Simulation summary

Formula	Space group	System	Method	Remark	Result
perovskite InCrO₃	-	-	r2SCAN+rVV10	-	atomic volume 10.4 Å3/atom
Mg₃TeSe₂	#9	-	r2SCAN+rVV10	-	atomic volume 28.2 Å3/atom
FeNb₄Se₈	#194	-	r2SCAN+rVV10	-	atomic volume 20.4 Å3/atom
CaBe₂N₂	#140	-	r2SCAN	-	D_calc 2.73 g/cm3; ΔE vs. competing phases -94 meV/atom; E_coh per atom 5.12 eV/atom
SrLa₁₇Sc₆O₃₆(001) surface	#1	-	r2SCAN	-	surface energy per unit area 1.01 J/m2
InSb₃Te₆	#160	-	HSE06	-	calculated band gap 0.18 eV
V₂Mn₄Al₃	#139	-	r2SCAN	-	D_calc 5.38 g/cm3; ΔE vs. competing phases 86 meV/atom; E_coh per atom 3.93 eV/atom; N(EF) 0.50 per eV per atom
MnPd₄Al₃(11-20) surface	#166	-	r2SCAN	-	E_vac − EF 4.72 eV
Y₅Al₃	#193	-	r2SCAN+rVV10	-	D_calc 4.00 g/cm3; ΔE vs. competing phases 44 meV/atom; E_coh per atom 4.45 eV/atom; N(EF) 0.96 per eV per atom
cadmium orthogermanate (Cd₂GeO₄)	#148	(3-1-21) surface	r2SCAN	perhaps lowered by a distortion	surface energy per unit area 0.95 J/m2
MgCd₃S₄	#215	-	r2SCAN	-	vertical energy gap from the conduction band edge to the next band up 1.93 eV; closest approach in energy of the top valence band to the next lower band around the VBM 0.00 eV; smallest principal effective mass of holes 1.06 mₑ; effective hole mass mh* along the direction of largest mass 1.06 mₑ; splitting between the spin-up and spin-down valence band maxima 0.00 eV; VB1–VB2 splitting at the VBM 0.00 eV
HfTeSe	#156	neutral Se vacancy, Se-rich	r2SCAN+rVV10	-	formation enthalpy 4.24 eV
Th(SeO3)2	P21/c	-	r2SCAN	-	atomic volume 15.5 Å3/atom
HfGa	Pbcm	compare: structure	LDA against the same structure	-	E − E_ref (LDA, ref: lower-energy structure in the trial report) 13 meV/atom
La₂MgMoO₆	#2	-	r2SCAN+U	-	atomic volume 12.7 Å3/atom
B2 TiOs(310) surface	#221	-	r2SCAN	-	E_vac − EF 3.78 eV
Ca₄AsCl₅	#12	-	an estimate of Ce³⁺'s light (r2SCAN+U ΔSCF and a learned potential's force constants, scaled to measurement)	-	est. Ce(III) 5d-to-4f transition energy in emission 2.43 eV
CuAlTeSe	#24	-	r2SCAN	-	enthalpy of formation -0.56 eV/atom
WAl₃₁Bi₁₆P₁₆	#5	-	r2SCAN+rVV10	-	modulus of rigidity 35 GPa; Young's modulus of elasticity 89 GPa
ZrMoN2	Pnma	-	r2SCANh	-	D_calc 8.17 g/cm3; ΔE vs. competing phases -36 meV/atom
CaLaAlO₄(100) surface	#107	atoms: as cut	r2SCAN+rVV10	-	ionisation energy I at the semilocal level 4.31 eV; electron affinity χ from a semilocal functional 0.91 eV
Mg8In8OSe16S3	P-3m1	-	HSE06+D3	-	total magnetic moment per atom 0.00 μB per atom
CaCdTi₂O₆	#146	-	r2SCAN	-	enthalpy of formation -2.98 eV/atom
CdZn15Be16Te32	I-4m2	-	HSEsol	-	enthalpy of formation -0.52 eV/atom